Calculated properties

Q: What does r2SCAN+U give for CdVO3 (P21/c)?
A: The mass density is 6.59 g/cm³.

Q: What does DFT (r2SCAN) give for Ga2Ni4Ge5 (No. 160)?
A: The mass density is 7.62 g/cm³, the energy relative to competing phases is 57 meV per atom, the E_coh is 4.16 eV/atom and the Fermi-level density of states is 0.35 per eV per atom.

Q: What does DFT (r2SCAN) give for Mg3Ta4O12F2 (C2/c)?
A: The mass density is 7.12 g/cm³, the energy relative to competing phases is 7 meV per atom and the E_coh is 6.70 eV/atom.

Q: What does DFT (r2SCAN) give for Mo2HfO8 (No. 176)?
A: The mass density is 3.70 g/cm³, the energy relative to competing phases is 30 meV per atom and the E_coh is 6.19 eV/atom.

Q: What does r2SCAN+rVV10 give for Ge4Se3S (No. 2)?
A: The mass density is 5.04 g/cm³, the energy relative to competing phases is 31 meV per atom and the E_coh is 3.65 eV/atom.

Q: What does r2SCAN+rVV10 give for Sn3Ge19Si4 (C2)?
A: The mass density is 5.05 g/cm³, the energy relative to competing phases is 29 meV per atom and the E_coh is 4.08 eV/atom.

Q: What does DFT (r2SCAN) give for ScCsO2 (No. 122)?
A: The mass density is 4.21 g/cm³ and the E_coh is 5.51 eV/atom.

Q: What does r2SCAN+rVV10 give for Zn2CdI5 (No. 12)?
A: The mass density is 5.05 g/cm³ and the E_coh is 2.10 eV/atom.

Task: estimate the DFT (r2SCAN) result for TcSb (P213).
Answer: mass density 10.10 g/cm³, energy relative to competing phases 191 meV per atom and E_coh 4.28 eV/atom

Q: What does DFT (r2SCAN) give for WHf31O64 (No. 111)?
A: The mass density is 10.55 g/cm³, the energy relative to competing phases is 60 meV per atom and the E_coh is 7.72 eV/atom.

Q: What does DFT (r2SCAN) give for La3ErO6 (R-3)?
A: The mass density is 6.52 g/cm³ and the energy relative to competing phases is 5 meV per atom.

Task: estimate the DFT (r2SCAN) result for PtCuZn2 (I4/mmm).
Answer: mass density 12.08 g/cm³, energy relative to competing phases -16 meV per atom, E_coh 3.54 eV/atom and Fermi-level density of states 0.27 per eV per atom

Q: What does DFT (r2SCAN) give for Sc7HfV7O32C (No. 42)?
A: The mass density is 4.16 g/cm³, the energy relative to competing phases is 27 meV per atom and the E_coh is 6.50 eV/atom.

Q: What does DFT (r2SCAN) give for Ga2CuPN4 (No. 31)?
A: The mass density is 5.74 g/cm³, the energy relative to competing phases is -20 meV per atom and the E_coh is 4.50 eV/atom.

Q: What does r2SCAN+rVV10 give for B2SO6 (Cc)?
A: The mass density is 2.42 g/cm³, the energy relative to competing phases is 27 meV per atom and the E_coh is 5.62 eV/atom.

Task: estimate the DFT (r2SCAN) result for Ca3Pd15Bi2 (P4/mmm).
Answer: mass density 10.34 g/cm³, energy relative to competing phases 36 meV per atom, E_coh 4.03 eV/atom and Fermi-level density of states 0.52 per eV per atom

Task: estimate the DFT (r2SCAN) result for SnZr3C2Sb (No. 11).
Answer: mass density 6.98 g/cm³, E_coh 6.20 eV/atom and Fermi-level density of states 0.302 per eV per atom

Q: What does DFT (r2SCAN) give for NbTaZrLiC2S2 (No. 186)?
A: The mass density is 6.91 g/cm³, the energy relative to competing phases is 77 meV per atom, the E_coh is 6.49 eV/atom and the Fermi-level density of states is 0.44 per eV per atom.

Q: What does r2SCAN+rVV10 give for Mo10Nb4P7S14 (No. 150)?
A: The mass density is 5.44 g/cm³, the energy relative to competing phases is 36 meV per atom, the E_coh is 5.38 eV/atom and the Fermi-level density of states is 0.24 per eV per atom.

Q: What does r2SCAN+rVV10 give for HgAsP (No. 160)?
A: The mass density is 6.85 g/cm³, the energy relative to competing phases is 63 meV per atom and the E_coh is 2.39 eV/atom.

Task: estimate the r2SCAN+rVV10 result for FeSe (No. 119).
Answer: mass density 5.09 g/cm³, energy relative to competing phases 126 meV per atom and E_coh 4.07 eV/atom
Experimentally, FeSe (P4/nmm) has a density of 6.78 g/cm³ and a cohesive energy of 707 kJ/mol, or 3.66 eV per atom (heats of formation).

Q: What does DFT (r2SCAN) give for AgSbO3 (No. 201)?
A: The mass density is 6.62 g/cm³, the energy relative to competing phases is 46 meV per atom and the E_coh is 3.86 eV/atom.

Task: estimate the DFT (r2SCAN) result for Sc3LaSe6 (No. 11).
Answer: mass density 5.11 g/cm³, energy relative to competing phases 36 meV per atom and E_coh 5.16 eV/atom

Task: estimate the DFT (r2SCAN) result for TaZr3BN3 (No. 63).
Answer: mass density 8.86 g/cm³, energy relative to competing phases 30 meV per atom, E_coh 7.35 eV/atom and Fermi-level density of states 0.27 per eV per atom

Task: estimate the r2SCAN+rVV10 result for TaKO3 (No. 221).
Answer: mass density 7.05 g/cm³, energy relative to competing phases -95 meV per atom and E_coh 6.55 eV/atom
Experimentally, TaKO3 (Pm-3m) has a density of 7.012 g/cm³ (cubic perovskite).

Q: What does DFT (r2SCAN) give for Sn2Al4Pd5 (No. 164)?
A: The mass density is 8.06 g/cm³, the energy relative to competing phases is 94 meV per atom, the E_coh is 4.43 eV/atom and the Fermi-level density of states is 0.32 per eV per atom.

Task: estimate the r2SCAN+D4 result for PtBi2 (P31m).
Answer: mass density 12.97 g/cm³ and Fermi-level density of states 0.311 per eV per atom
Measurements on PtBi2 (pyrite, Pa-3) find a density of 13.526 g/cm³ (298 K).

Task: estimate the DFT (r2SCAN) result for Ir4Ni2Sr2CsGe2Si2As2 (No. 139).
Answer: mass density 8.54 g/cm³, energy relative to competing phases 53 meV per atom, E_coh 5.00 eV/atom and Fermi-level density of states 0.37 per eV per atom

Q: What does r2SCAN+U give for Co8IO31S7F (No. 6)?
A: The mass density is 3.95 g/cm³.

Q: What does DFT (r2SCAN) give for ScTi2Mo2Ru2 (R-3m)?
A: The mass density is 8.17 g/cm³, the energy relative to competing phases is 56 meV per atom, the E_coh is 5.78 eV/atom and the Fermi-level density of states is 0.44 per eV per atom.

Q: What does DFT (r2SCAN) give for Al2S3 (No. 9)?
A: The mass density is 2.28 g/cm³ and the E_coh is 4.45 eV/atom.
Experiment gives Al2S3 (P61) a cohesive energy of 4.59 eV per atom (heats of formation). Experiment gives Al2S3 (wurtzite, P63mc) a density of 2.55 g/cm³.

Q: What does DFT (r2SCAN) give for Mg2GaO5B (No. 55)?
A: The mass density is 4.14 g/cm³ and the E_coh is 5.66 eV/atom.